DFT (PBEsol) gives the point defect V_Br⁰ in Cs2ClBr (#123) (supercell of 32 atoms) a net spin moment of the cell of 1.003 μB and a largest spin moment on one atom of 0.011 μB. DFT (PBE) gives the point defect Mg_Ti (site 2 of 2) in HfTi3Si8 (#21) (1 out of 6) a density of states within about 0.4 eV of the Fermi level of 0.345 states/eV per atom.